Task: estimate the r²SCAN result for a (210)-oriented HfFeNi4 surface (F-43m, cubic).
Answer: surface energy σ 2.46 J/m2

Task: estimate the r²SCAN result for a (10-13)-oriented Mn2Fe3Ge surface (P6_3/mmc, hexagonal).
Answer: surface energy σ 1.77 J/m2

Task: estimate the r²SCAN result for a (10-11)-oriented Y3Ni2Al3O12 surface (R-3, rhombohedral) (remark: may be polar).
Answer: surface energy σ 1.59 J/m2

Q: What does r²SCAN give for a (110)-oriented Zr4Ru surface (I4/m, tetragonal)?
A: The surface energy σ is 1.61 J/m2.

Q: What does r²SCAN+U give for a (010)-oriented mullite-type Bi2Fe4O9 surface?
A: The surface energy σ is 0.78 J/m2.

Q: What does r²SCAN+rVV10 give for the (101) surface of monoclinic N2O4 (P21/c)?
A: The surface energy σ is 0.14 J/m2.

Task: estimate the r²SCAN result for the (100) surface of Li2Mn3Si3O10 (C2/c).
Answer: surface energy σ 0.90 J/m2

Task: estimate the r²SCAN+rVV10 result for the (100) surface of Cu3Ga3Al2P2Se6 (I-43m).
Answer: surface energy σ 0.89 J/m2